Formula, Space group, Case, Functional, Mean distance from Si to its 12 nearest neighbours [Å]
ZrTiSiGe, "Pmm2, #25", "m/n superlattice, m = 2, n = 2", PBEsol, 2.855